DFT results

1. ordered Cs0.25K0.75H (I4/mmm, tetragonal), +2.4% biaxial strain in the (001) plane: HSE06 calculated smallest direct gap 3.620 eV